Computed values

RPBE on r2SCAN+rVV10 geometries predicts that Ca adatom on a free-standing GaS monolayer containing a single top-layer S vacancy (remark: not checked against measurements) has an out-of-plane diffusion barrier across the sheet from the top side, from the landing site of 2.15 eV and an energy barrier for penetration through the sheet from below, measured from the landing site of 2.06 eV.
HSE06+rVV10 on r2SCAN+rVV10 geometries gives Ta adatom on free-standing 1L 1H-MoTe2 with one top-face Te atom exchanged for O (remark: not checked against measurements; the top is a crossing of two electronic states; the path crosses beside the opening; a trap on the path costs more to leave; from below, a trap on the path costs more to leave) an out-of-plane diffusion barrier across the sheet from the top side, from the landing site of 4.93 eV and an energy barrier for penetration through the sheet from below, measured from the landing site of 0.13 eV.
r2SCAN+rVV10 predicts that one Si atom on a suspended h-BN monolayer with a B-centred tetravacancy (the B and its three nearest neighbours removed) (remark: r2SCAN+rVV10 missed the one such barrier measured; bonds of the sheet break open; only between two bound sites, not for getting free; leaving the opening costs more) has an activation energy for crossing the sheet from the site where it lands of 1.52 eV.
r2SCAN+rVV10 gives one P atom on free-standing monolayer 1H-WSe2 with two Se vacancies, one in each face and as close as they can be (remark: r2SCAN+rVV10 missed the one such barrier measured; bonds of the sheet break open; only between two bound sites, not for getting free; leaving the opening costs more) an activation energy for crossing the sheet from the site where it lands of 1.25 eV.
RPBE on r2SCAN+rVV10 geometries gives free-standing monolayer 1H-MoS2 with one Re_Mo substitutional defect and one adsorbed Hf atom (remark: not checked against measurements) a permeation barrier across the sheet, referenced to the landing site of 1.91 eV.
RPBE-D3(0) on r2SCAN+rVV10 geometries predicts that single Se atom on free-standing 1L h-BN with a 21.8° 5–7 tilt grain boundary and N–N bonds (the relaxed defect's two sides differ, and one is called the upper) (remark: r2SCAN+rVV10 missed the one such barrier measured; bonds of the sheet break open; the atom probably desorbs more easily than it passes; partly strain, at r2SCAN+rVV10's lattice constant) has a penetration barrier from the upper side, relative to the initially adsorbed state of 3.67 eV and a barrier to pass through the sheet from where it lands, from below of 3.67 eV.
RPBE on r2SCAN+rVV10 geometries predicts that Au adatom on freestanding 1H-MoS2 (monolayer, ε = 4% biaxial tension) with one S vacancy on each side, nearest to each other (remark: not checked against measurements; leaving the opening costs more) has a permeation barrier across the sheet, referenced to the landing site of 1.58 eV.
HSE06+rVV10 on r2SCAN+rVV10 geometries predicts that a lone Mn atom on free-standing graphene with a triangular tetravacancy (central C and its three neighbours missing) singly H-terminated at its 6 rim sites (remark: not checked against measurements) has a permeation barrier across the sheet, referenced to the landing site of 0.87 eV.
rev-vdW-DF2 on r2SCAN+rVV10 geometries gives one Nb atom on free-standing monolayer 1H-MoS2 with Nb in place of one Mo (remark: not checked against measurements; a trap on the path costs more to leave; assumes that the spin changes freely) a permeation barrier across the sheet, referenced to the landing site of 2.31 eV.
HSE06+rVV10 on r2SCAN+rVV10 geometries gives single Ca atom on freestanding pristine monolayer ZrS2 in the 1T phase (remark: not checked against measurements; may not be converged; assumes that the spin changes freely) a permeation barrier across the sheet, referenced to the landing site of 4.76 eV.
RPBE on r2SCAN+rVV10 geometries predicts that one Re atom on free-standing monolayer 1T-TiS2 with two S vacancies, one in each face and as close as they can be (remark: not checked against measurements; the empty opening is metastable; a trap on the path costs more to leave; assumes that the spin changes freely) has a permeation barrier across the sheet, referenced to the landing site of 0.97 eV.
rev-vdW-DF2 on r2SCAN+rVV10 geometries predicts that single Nb atom on freestanding 1H-phase MoTe2 monolayer with two Te vacancies on opposite faces at nearest sites (remark: not checked against measurements; leaving the opening costs more) has a permeation barrier across the sheet, referenced to the landing site of 0.89 eV.
RPBE on r2SCAN+rVV10 geometries gives one Pd atom on a suspended 1H-MoS2 monolayer having a single upper-face S vacancy, with 6% biaxial tensile strain (remark: not checked against measurements; from below, a trap on the path costs more to leave) an out-of-plane diffusion barrier across the sheet from the top side, from the landing site of 2.64 eV and an energy barrier for penetration through the sheet from below, measured from the landing site of 0.77 eV.
rev-vdW-DF2 on r2SCAN+rVV10 geometries predicts that single Sr atom on free-standing ML 1H-MoS2 with a pair of nearest-neighbour vacant S columns (remark: not checked against measurements; assumes that the spin changes freely) has a permeation barrier across the sheet, referenced to the landing site of 4.80 eV.
RPBE on r2SCAN+rVV10 geometries gives Re single atom + 2 V_Se (adjacent, both top layer) in free-standing 1H-WSe2 monolayer (remark: not checked against measurements; assumes that the spin changes freely; leaving the opening costs more) an out-of-plane diffusion barrier across the sheet from the top side, from the landing site of 1.63 eV and an energy barrier for penetration through the sheet from below, measured from the landing site of 1.18 eV.
RPBE on r2SCAN+rVV10 geometries predicts that single Ca atom on freestanding 1H-phase MoSe2 monolayer with two Se vacancies on opposite faces at nearest sites (remark: not checked against measurements) has a permeation barrier across the sheet, referenced to the landing site of 3.97 eV.
RPBE-D3(0) on r2SCAN+rVV10 geometries predicts that one F atom on a suspended h-BN monolayer with a N-centred tetravacancy (the N and its three nearest neighbours removed) (remark: r2SCAN+rVV10 missed the one such barrier measured; bonds of the sheet break open; a lower site may be missing; only between two bound sites, not for getting free; leaving the opening costs more; partly strain, at r2SCAN+rVV10's lattice constant) has an activation energy for crossing the sheet from the site where it lands of 0.79 eV.
HSE06-D3(BJ) on r2SCAN+rVV10 geometries gives one C atom on free-standing monolayer 1H-WS2 with two S vacancies, one in each face and as close as they can be (remark: r2SCAN+rVV10 missed the one such barrier measured; bonds of the sheet break open; only between two bound sites, not for getting free; leaving the opening costs more; partly strain, at r2SCAN+rVV10's lattice constant) an activation energy for crossing the sheet from the site where it lands of 0.49 eV.
rev-vdW-DF2 on r2SCAN+rVV10 geometries predicts that V adatom on free-standing 1L 1H-WSe2 with one top-face Se atom exchanged for O (remark: not checked against measurements; the path crosses beside the opening; from below, a trap on the path costs more to leave; assumes that the spin changes freely) has an out-of-plane diffusion barrier across the sheet from the top side, from the landing site of 1.27 eV and an energy barrier for penetration through the sheet from below, measured from the landing site of 0.98 eV.
rev-vdW-DF2 on r2SCAN+rVV10 geometries predicts that Mg adatom on free-standing 1L 1H-MoSe2 with one top-face Se atom exchanged for O (remark: not checked against measurements) has an out-of-plane diffusion barrier across the sheet from the top side, from the landing site of 4.29 eV and an energy barrier for penetration through the sheet from below, measured from the landing site of 3.59 eV.
r2SCAN+rVV10 gives one W atom on a defect-free, freestanding hexagonal SiO2 bilayer (remark: not checked against measurements; the top is a crossing of two electronic states; a lower site may be missing; a trap on the path costs more to leave; assumes that the spin changes freely) a permeation barrier across the sheet, referenced to the landing site of 1.25 eV.
rev-vdW-DF2 on r2SCAN+rVV10 geometries predicts that one Br atom on free-standing graphene with a divacancy rebuilt as three pentagons and three heptagons (remark: r2SCAN+rVV10 missed the one such barrier measured; bonds of the sheet break open; the atom probably desorbs more easily than it passes; partly strain, at r2SCAN+rVV10's lattice constant) has an activation energy for crossing the sheet from the site where it lands of 8.53 eV.
HSE06+rVV10 on r2SCAN+rVV10 geometries predicts that one Sc atom on free-standing graphene with a divacancy whose 4 rim atoms are replaced by N and O in turn (remark: not checked against measurements; leaving the opening costs more) has a permeation barrier across the sheet, referenced to the landing site of 0.71 eV.
rev-vdW-DF2 on r2SCAN+rVV10 geometries predicts that one Hf atom on free-standing monolayer 1T-HfS2 with two S vacancies, one in each face and as close as they can be (remark: not checked against measurements; a trap on the path costs more to leave; assumes that the spin changes freely) has a permeation barrier across the sheet, referenced to the landing site of 1.51 eV.